{"compound": "N_O near the a-HfO₂/a-SiO₂ interface", "system": "distance to interface 1 = 1.3 Å, in a-HfO₂, Hf coordination number 3", "method": "HISS", "remark": "one site in one model; a metastable level in HSE06; includes a wider rearrangement of the stack; an unsure charge correction; the same calculation in HSE06 missed its lab check", "ε(+3/+2) − E_VBM, a-HfO₂ [eV]": 1.75}
{"compound": "V_O defect in the interface region of a-HfO₂ on a-Al₂O₃", "system": "z = 1.9 Å into amorphous HfO₂, with z = 0 at interface 1", "method": "r2SCAN", "remark": "one site in one model; a metastable level in HSE06; the glass itself may hold the carrier; the same calculation in HSE06 missed its lab check", "ε(0/-1) − E_VBM, a-HfO₂ [eV]": 3.51, "ε(-1/-2) − E_VBM, a-HfO₂ [eV]": 3.74}
{"compound": "S vacancy near the a-HfO₂/monolayer-MoS₂ interface", "system": "1.5 Å into monolayer MoS₂ from interface 1, site bonded to 3 Mo", "method": "HSE06+D3(BJ)", "remark": "one site in one model; a nearby site is lower; a lower state of another sort isn't counted; a broken-symmetry spin state; this method missed its lab check", "ε(-1/-2) − E_VBM, a-HfO₂ [eV]": 2.81, "E_CBM(a-HfO₂) − ε(-1/-2) [eV]": 2.75}
{"compound": "In_As close to the HfO₂–InAs(001) interface, InAs In-terminated", "system": "5.0 Å into the InAs from interface 2, the lower cation-terminated (001) face of InAs against HfO2, at a site bonded to 4 In", "method": "HSE06", "remark": "one site in one model; one charge is only metastable; this method missed its lab check", "ε(0/-1) − E_VBM, a-HfO₂ [eV]": 2.57, "E_CBM(a-HfO₂) − ε(0/-1) [eV]": 2.99, "-1/-2 CTL relative to the InAs VBM [eV]": 0.78, "E_c − E(-1/-2), InAs [eV]": -0.54, "ε(-1/-2) − E_VBM, a-HfO₂ [eV]": 2.88, "E_CBM(a-HfO₂) − ε(-1/-2) [eV]": 2.67}